tetragonal C6Nb5Zr (P4/mmm)
functional: HSE06
theoretical VBM–CBM gap: 0.00 eV

Ag2CdSiSSe3 (Cm), +1% biaxial strain in the (001) plane
functional: HSE06
remark: without LO-TO splitting
highest-frequency Γ mode without LO–TO splitting: 476 1/cm

orthorhombic Ca2NiPdZn (Imm2), +3% biaxial strain in the (001) plane
functional: HSE12s
volume: 21.4 Å³/atom

tetragonal BLuPt3 (P4mm)
functional: r²SCAN+D3(BJ)-ATM
volume: 15.4 Å³/atom

hexagonal As2AuCuSr2 (P-6m2)
functional: PET-MAD-S 1.6 (machine-learned potential)
lowest Γ-point phonon frequency excluding acoustic modes (imaginary reported as negative): 65.51 1/cm

monoclinic Mo3NbW4 (Cm)
functional: PBEsol
v_L (polycrystal): 5.640 km s⁻¹
shear sound speed (polycrystalline): 3.018 km s⁻¹
Debye temperature from elastic constants: 400.4 K

tetragonal ordered BeS0.5Se0.5 (P-4m2), +1.6% uniaxial strain along [110]
functional: PBEsol on HSE06 bands+SOC
remark: doubtful
electron mobility averaged over all directions at 300 K: 589.7 cm²/Vs
electron mobility μ_e in the loading direction at T = 300 K: 565.5 cm²/Vs
average μ_e perpendicular to the stress direction at T = 300 K: 601.9 cm²/Vs
p-type carrier mobility at 300 K (orientational average): 230.0 cm²/Vs
hole mobility along the stress direction at 300 K: 226.7 cm²/Vs
average hole mobility perpendicular to the stress at 300 K: 231.7 cm²/Vs

monoclinic HfS2Se4TiZr (Cm)
functional: r²SCAN+D3(BJ)
remark: doubtful: the cell and its end members may not have kept one structure
ΔE_mix vs. C2/m Hf2TiS2Se4 and C2/m Zr2TiS2Se4: 0.122 meV per atom

SnGeSeTe (R3m), -1.5% biaxial strain in the (0001) plane
functional: PET-OMAD-S (machine-learned potential)
strain energy per atom: 1.996 meV per atom
mean in-plane stress σ_∥ (positive = tensile): -0.815 GPa

orthorhombic tritin tetroxide (Pbam)
functional: MS-PBEl
theoretical VBM–CBM gap: 1.15 eV
observed: Sn3O4 (phase not stated): band gap 2.9 eV (approximate value)

monoclinic KMgRbSe4Zn2 (Cm)
functional: PBEsol
remark: without LO-TO splitting
highest-frequency Γ mode without LO–TO splitting: 274 1/cm

rhombohedral CuMgSrZn (R3m)
functional: PBEsol
Debye temperature from elastic constants: 233.8 K

TaCu3 (Pm-3m)
functional: OFR2
theoretical VBM–CBM gap: 0.00 eV

rhombohedral AsBi4Ga3In2 (R3m), on the lattice of In2Al3AsBi4
functional: HSE12s
theoretical VBM–CBM gap: 0.00 eV

Ga3P2As (P3m1), -2.25% biaxial strain in the (0001) plane
functional: PBEsol
strain energy per atom: 13.22 meV per atom
mean in-plane stress σ_∥ (positive = tensile): -4.509 GPa

BaSr2S3 (Immm)
functional: r2SCAN
CBM effective mass: 0.51 m0